Computed values

| compound | symmetry | functional | magnetization M [μ_B/atom] |
|---|---|---|---|
| CuCoAuSe3 | P2_1/m, no. 11 | r2SCAN+rVV10 | 0.00 |